Simulation summary

[r2SCAN] stannite-type silver zinc tin sulfide, chromium substitutional on tin (CrSn), 1 out of 4: lattice constant a = 5.451 Å, lattice constant c = 12.05 Å, mean distance from the doped site to its 4 nearest neighbours = 2.225 Å, change in volume per atom = -2.232 %
[r2SCAN] ordered Ga₀.₇₅Al₀.₂₅P₀.₅Sb₀.₅ in R3m, zinc substitutional on gallium (ZnGa) (site 1 of 3), 1 out of 12: density of states within about 0.4 eV of the Fermi level = 0.103 states/eV per atom
[r2SCAN] ordered In₀.₅Ga₀.₅F₃ in P-31c, neutral indium-site vacancy (VIn), simulation box of 48 atoms: mean outward shift of the defect site's first shell of neighbours = -0.192 Å, largest shift of a host atom = 0.413 Å
[PBEsol] Zn₄PtLa₅ in P4/mmm, (110)-oriented surface, film 5.2 angstroms in thickness: work function = 2.75 eV
[HSE06] Al₇NiTi₄ in Immm, (001)-oriented surface, film 18.0 angstroms in thickness (remark: doubtful: it includes the strain energy of another functional's geometry): surface energy = 1.88 J/m2
[HSE06] SnPb₂S₂Te in P-3m1, (11-20)-oriented surface, film 4.3 angstroms in thickness: ionization energy = 5.16 eV
[r2SCAN+D3(BJ)-ATM] In₃Ag₈Sr₃ in C2/m, neutral strontium-site vacancy (VSr) (17-fold site), pure-element reservoirs, 28-atom supercell (remark: doubtful: it includes the strain energy of another functional's geometry): defect formation energy = 3.04 eV
[HISS] Zn₈Ir in I4/mmm, (100)-oriented surface, film 16.3 angstroms in thickness: computed band gap = 0.00 eV
[r2SCAN] NiPt₂Co₂Fe₅ in P4mm, (110)-oriented surface, film 5.7 angstroms in thickness: surface energy = 2.32 J/m2
[PBEsol] Sc₈CN₃S₃ in R-3m, neutral antisite sulfur on the carbon sublattice (SC), pure-element reservoirs, 60-atom supercell: defect formation energy = -1.75 eV
[r2SCAN] ordered Hf₀.₅Zr₀.₅Si in P4/mmm: density of states within about 0.2 eV of the Fermi level = 0.218 states/eV per atom, mean Fermi velocity = 4.144 10⁵ m/s
[optB86b-vdW] Mg₂BaGe₂, film, in (100) orientation,, ~9 Å thick, outermost Mg replaced by Cd: density of states within about 0.2 eV of the Fermi level = 0.391 states/eV per atom
[r2SCAN] Sc₂YN₃ in P4/nmm, (100)-oriented surface, film 9.8 angstroms in thickness: computed smallest direct gap = 0.943 eV
[PBEsol] NiAs-type SnCu in P63/mmc, Mn substituting for Sn, 1 in 16: density of states within about 0.4 eV of the Fermi level = 0.340 states/eV per atom, spin polarisation near the Fermi level = -6.61 %, net spin moment of the cell = 4.47 μB, largest spin moment on one atom = 4.114 μB
[HSE06] Ir₃Ti₂Ca in P4/mmm, (110)-oriented surface, film 8.6 angstroms in thickness (remark: doubtful: it includes the strain energy of another functional's geometry): surface energy = 1.96 J/m2
[rev-vdW-DF2] vanadium(III) oxychloride in Pmmn, 2D slab, 1-layer slab: cleavage energy = 0.22 J/m2